{"compound": "unimolecular decomposition of CoF2(OH)(g) to CoF(OH)(g) and F(g)", "method": "ωB97M-V//ωB97X-D3(BJ)", "remark": "not checked against measurements", "ΔE_diss(0 K) [eV]": 3.04}
{"compound": "AlTi2C", "space_group": "P63/mmc", "system": "boron diffusing interstitially, direction of maximum diffusivity, lying in (001), in 1 bar B2H6 + 1 bar H2, extrapolated from the dilute limit ignoring compound formation", "method": "PBEsol + harmonic transition-state theory on rescaled r²SCAN geometries and vibrations", "remark": "not checked against measurements; beyond the dilute limit, so only a formal value", "log10 permeability in atoms/(m·s) at 100 °C": 12.0, "log10 permeability in atoms/(m·s) at 400 °C": 19.1, "log10 permeability in atoms/(m·s) at 800 °C": 22.5}
{"compound": "polar orthorhombic (Pca21) Hf0.5Zr0.5O2 with Lu on 12.5% of the cation sites and Nb on 12.5% of the cation sites", "system": "unstressed, a single quasi-random Hf12Zr12Lu4Nb4O64 supercell, uniform P reversal in which polar and spacer layers trade places", "method": "PBEsol", "remark": "not checked against measurements; another path to the same state is lower", "polarization switching barrier [meV per formula unit]": 76.6}
{"compound": "gaseous iPrCp⁺", "system": "singlet, rearranged, cation of: isopropylcyclopentadienyl radical", "method": "ωB97X-D3(BJ)", "minimum internuclear distance r_min(C–H) [Å]": 1.091, "shortest C-C distance [Å]": 1.395}
{"compound": "one Co atom on free-standing monolayer h-BN with a four-atom hole (one B and its three neighbours)", "system": "where it lands, in a periodic sheet of 68 atoms", "method": "r²SCAN+rVV10", "absolute HOMO level on the vacuum scale, atom side [eV]": -3.48, "LUMO energy relative to the vacuum level on the atom's side [eV]": -2.16}
{"compound": "single gas-phase pair of neutral Mn and Ru atoms", "system": "zero of energy at infinitely separated atoms, lowest electronic state obtained", "method": "scalar-relativistic CCSD(T)", "remark": "not checked against measurements", "pair potential V(r) at r = 1.6 Å [eV]": 2.710, "pair potential V(r) at r = 1.8 Å [eV]": 0.617, "pair potential V(r) at r = 2 Å [eV]": -0.586}
{"compound": "gaseous CO(OH)2", "system": "name: carbonic acid", "method": "binary-encounter-Bethe (BEB) theory on Hartree-Fock orbitals with an ωB97M-V threshold", "remark": "not checked against measurements", "electron energy at the ionization cross section maximum [eV]": 102}
{"compound": "surface reaction MoO2(NH2)Cl(ads) + H(ads) → MoO2(NH2)(ads) + HCl(ads) on Mo/N-terminated β-Mo2N(001)", "method": "harmonic transition-state theory on r²SCAN+rVV10//rev-vdW-DF2", "remark": "the same calculation in rev-vdW-DF2 missed its lab check on barriers; probably too high; only an estimate, as no saddle converged", "common logarithm of the rate constant of the forward reaction in s⁻¹ per site, at 200 °C and unit coverages": -13.6, "common logarithm of the rate constant of the forward reaction in s⁻¹ per site, at 300 °C and unit coverages": -8.5, "common logarithm of the rate constant of the forward reaction in s⁻¹ per site, at 400 °C and unit coverages": -4.9, "log10 of the reverse rate constant in s⁻¹ at 300 °C, per site at unit coverages": 13.1}